{"formula": "InGaZnO4 (amorphous)", "case": "O atom (bonded to 1 Ga and 3 Zn; 2.98 Å from the defect) at an O vacancy holding two H (charge 0; as two H on metals; the missing O was bonded to 3 In and 1 Zn; nearest metals Zn at 1.9 Å, In at 2.2 Å, In at 2.2 Å, In at 2.3 Å and Zn at 3.0 Å)", "xc": "DFT (r2SCAN)", "remark": "such values missed their lab check; a learned potential made the glass; the sign means little, as η is near 1", "oxygen-17 quadrupolar coupling C_Q [MHz]": -2.01, "quadrupole asymmetry parameter η": 0.93}